With DFT (PBEsol), we obtain for GaNiW (space group #65) (keeping the WNiAl lattice) a density of states within about 0.2 eV of the Fermi level of 0.588 states/eV per atom.

With DFT (PBEsol), we obtain for RuMn4Hf5 (space group #123) a lattice constant a of 3.138 Å, a lattice constant c of 15.68 Å, a density of 13.05 g/cm³ and a mean distance to the nearest neighbour of 2.709 Å.